Computed values

N12 run on TaW₄Cr₄ (I4/mmm, #139) finished: density of states N(E) averaged over approximately E_F ± 0.2 eV = 0.579 states/eV per atom
DFT-PBEsol run on V₂ReS₃Se₃ (Cm, #8) finished: density of states N(E) averaged over approximately E_F ± 0.2 eV = 0.312 states/eV per atom, spin polarization near the Fermi level = -35.80 %, largest single-site spin moment (m_max) = 0.562 μ_B
MVS run on In3GaBSb5 (R3m) finished: density of states N(E) averaged over approximately E_F ± 0.2 eV = 0.039 states/eV per atom
vdW-DF3-opt1 run on 2H-NbSe₂ (P6₃/mmc, #194), uniaxial [112̄0] strain of +2% finished: density of states N(E) averaged over approximately E_F ± 0.2 eV = 0.970 states/eV per atom, elastic strain energy = 3.062 meV atom⁻¹, uniaxial stress σ (positive in tension) = 2.298 GPa
DFT-r2SCAN run on Nb₄Zn₃ (P6/mmm, #191), lattice parameters set to Nb₄Al₃ values (remark: doubtful) finished: density of states N(E) averaged over approximately E_F ± 0.2 eV = 0.573 states/eV per atom
r2SCAN-L run on Pd3Ir (P63/mmc), on the lattice of Pd3Co finished: density of states N(E) averaged over approximately E_F ± 0.2 eV = 1.745 states/eV per atom
DFT-HSE06 run on Zr₃SiN (Cmcm, #63) finished: density of states N(E) averaged over approximately E_F ± 0.2 eV = 0.355 states/eV per atom
BEEF-vdW run on Sc₅InTe₄ (I4/m, #87), 0.5 GPa finished: density of states N(E) averaged over approximately E_F ± 0.2 eV = 0.549 states/eV per atom
rev-vdW-DF2 run on W₂ReSSe₅ (Cm, #8), (001)-plane biaxial strain: +3% finished: density of states N(E) averaged over approximately E_F ± 0.2 eV = 0.532 states/eV per atom, elastic strain energy = 17.66 meV atom⁻¹, ⟨σ_∥⟩ (tension positive) = 4.489 GPa
DFT (LDA) run on CdAg₃ (Pm3̄m, #221) finished: density of states N(E) averaged over approximately E_F ± 0.2 eV = 0.273 states/eV per atom, average v_F = 12.59 10⁵ m/s
MS2 run on GeSe (P6₃/mmc, #194), 0.5 GPa finished: density of states N(E) averaged over approximately E_F ± 0.2 eV = 0.141 states/eV per atom
SOGGA run on CaIrAl4Si2 (P4/mmm), +3.6% shear strain between [100] and [001] finished: density of states N(E) averaged over approximately E_F ± 0.2 eV = 0.203 states/eV per atom, elastic strain energy = 4.438 meV atom⁻¹, shear component of the stress tensor = 2.230 GPa